DFT results

- stishovite (silica), (110) surface plane, 11.9 Å thick: PBE+D3 IP 7.82 eV; vs experimental value: SiO2 (amorphous): ionisation energy = 9.4 eV